Simulation summary

Compound  Space group  Case  Functional  Work function [eV]
Cr2GeC MAX phase  P63/mmc  (0001) surface, ending in Cr over C  r²SCAN  4.23
Y4IrIn  F-43m  (111) surface, terminated by 3 Y, with In beneath  r²SCAN  3.04
HfTi2Pd4Sb4  I-42m  (001) surface, terminated by a half layer of Pd, with HfSb2 beneath  r²SCAN  4.30
LaCu2  P6/mmm  (10-10) surface, Cu-terminated, with La beneath  r²SCAN  4.00
HfRuSb  F-43m  (110) surface, HfRuSb-terminated, with HfRuSb beneath  r²SCAN  4.06
Ti3Mn2In  P4/mmm  (001) surface, Ti-terminated, with Mn beneath  r²SCAN  3.29
NdRh2B2C  I4/mmm  (001) surface, B-terminated, with 2 Rh beneath  r²SCAN  5.57
Mg5Zn2  C2/c  (100) surface, ending in Mg over MgZn  r²SCAN  3.32
Ba3Cu2Ag4  C2/m  (100) surface, ending in Ag over Cu  r²SCAN  3.33
Sr2InGa7  P-4m2  (001) surface, ending in Sr over Ga and 2 Ga  r²SCAN  2.37
Li3Sr3Ni4N4  Immm  (101) surface, Li-terminated, with Sr beneath  r²SCAN  2.91
Ca3Zn9Al2  Immm  (011) surface, ending in Zn over CaZnAl  r²SCAN  3.57